crystal	space group	system	functional	remark	result
monoclinic O₂Zr	P2₁/c, #14	point defect In(Zr), charge -1, atom: O with 3 Zr at 2.12 to 2.22 Å and 1 In at 2.40 Å, 2.4 Å from the defect	r2SCAN	-	Bader charge of O (ground state) -1.34 e; change in the Bader charge of O (from the perfect crystal) 0.02 e
elementary step *Al(N(CH₃)₂)F₂ → *Al(N(CH₃)₂)F + *F on CoAl(110) (Al/Co-terminated)	-	-	r²SCAN+rVV10//rev-vdW-DF2	this method puts whole depositions too far uphill; the slab's lower magnetic state isn't used	reaction energy (each species adsorbed separately) 0.60 eV